At the r2SCAN level, an amorphous Ti0.50Si0.50 contact on Si (sample 6) with Ga in place of the Si atom at site 5 in the film (adjacent to 6 Ti and 2 Si) shows a V_doped − V_undoped of 0.879 Å³, a residual energy (dopant removed) of 0.00053 eV and a magnitude of the volume change remaining once the dopant is removed of 0.14 Å³.
According to r2SCAN, the S-doped a-Ti0.50Si0.50/Si contact (wide-cell sample 7, dopant on Si site 1 in plane 3, with 4 Si neighbors) has a V_doped − V_undoped of -2.69 Å³, a residual energy (dopant removed) of 0.0018 eV and a magnitude of the volume change remaining once the dopant is removed of 0.26 Å³.
At the r2SCAN level, Se for Ge in the film (site 12, with 4 Ti and 2 Ge as neighbours) at a contact of amorphous Ti0.50(Si,Ge)0.50 on Si0.5Ge0.5, wide sample 7 shows a V_doped − V_undoped of 2.06 Å³, a residual energy (dopant removed) of -1e-05 eV and a magnitude of the volume change remaining once the dopant is removed of 0.015 Å³.